Computed values

* adsorbed WOF$_4$ on the Si-terminated tetragonal-phase WSi$_2$(112) slab with a preadsorbed CH$_3$ coverage of 4.8 nm⁻², periodic surface cell of 1.24 square nanometres: r2SCAN+rVV10//rev-vdW-DF2 (remark: the same calculation in rev-vdW-DF2 missed its lab check on clean surfaces) adsorption energy (negative if bound) -0.40 eV
* pyridine adsorbed on 4H-SiC(000-1), with one H on each top C atom, 1.02 intact molecules per nm²: HSE06-D3//r2SCAN+rVV10 (remark: not checked against measurements) adsorption energy (negative if bound) -0.51 eV
* Ti(CH3)Cl3 adsorbed on Al-terminated Al3Ti(110) precovered with 7.1 CH3 per nm², 1.4 nm² cell: optB88-vdW//rev-vdW-DF2 (remark: the same calculation in rev-vdW-DF2 missed its lab check on clean surfaces; an adsorbed state may be short-lived; the layer has a lower arrangement that the search missed; the search may have missed a lower arrangement of the layer; the layer is metastable) adsorption energy (negative if bound) -0.51 eV
* IrCl3 adsorbed on Si-terminated IrSi(011) (axes b < a < c) precovered with 3.8 N(CH3)2 per nm², periodic surface cell of 1.57 square nanometres: rev-vdW-DF2 (remark: this method missed its lab check on clean surfaces; the layer rearranges into a higher form than its reference, and a lower one may exist; an adsorbed state may be short-lived; it may split as it lands) adsorption energy (negative if bound) -4.14 eV
* Pt(MeCp)Me3 adsorbed on bare wurtzite ZnO(10-10), 0.75 intact molecules per nm²: HSE06-D3//r2SCAN+rVV10 (remark: not checked against measurements; partly dissociated, with a bond stretched by over 18%) adsorption energy (negative if bound) -1.41 eV
* CH$_3$OH on Rh(111) with 11.9 preadsorbed O atoms per nm², periodic surface cell of 1.01 square nanometres: RPBE//rev-vdW-DF2 (remark: the same calculation in rev-vdW-DF2 missed its lab check on clean surfaces) adsorption energy (negative if bound) -0.11 eV, change in adsorption energy from the clean surface (positive if weaker) -0.08 eV
* trimethylindium adsorbed on clean InAs(110), 0.64 intact molecules per nm²: HSE06-D3//r2SCAN+rVV10 (remark: the same calculation in r2SCAN+rVV10 missed its lab check; partly dissociated, with a bond stretched by over 18%; at best metastable, as a reacted form is lower in r2SCAN+rVV10) adsorption energy (negative if bound) -1.47 eV
* acetylacetone (enol) adsorbed on hydroxylated α-Al2O3(1-102), with 4.1 terminal OH and 4.1 bridging OH per nm², coverage 0.82 per nm², intact: HSE06-D3//r2SCAN+rVV10 (remark: not checked against measurements; at best metastable, as a reacted form is lower in r2SCAN+rVV10) adsorption energy (negative if bound) -1.71 eV
* ZnEt2 adsorbed on InP(100)-(2×2), ending in P dimers with one H each, 0.72 intact molecules per nm²: rev-vdW-DF2//r2SCAN+rVV10 (remark: not checked against measurements) adsorption energy (negative if bound) -0.65 eV
* MoO2Cl2 adsorbed on bare Ru(10-10), coverage 1.09 per nm², intact: rev-vdW-DF2 (remark: the same calculation in r2SCAN+rVV10 missed its lab check; at best metastable, as a reacted form is lower in r2SCAN+rVV10) adsorption energy (negative if bound) -4.43 eV
* MoF$_5$ on CO/Mo(110) at a precoverage of 10.7 CO/nm², periodic surface cell of 1.12 square nanometres: RPBE//rev-vdW-DF2 (remark: the same calculation in rev-vdW-DF2 missed its lab check on clean surfaces) adsorption energy (negative if bound) 0.81 eV
* SiF$_4$ adsorbate on a hydroxylated monoclinic HfO$_2$(001) surface with a bridging OH coverage of 7.6 per nm², 0.95 intact molecules per nm²: HSE06-D3//r2SCAN+rVV10 (remark: not checked against measurements) adsorption energy (negative if bound) -1.49 eV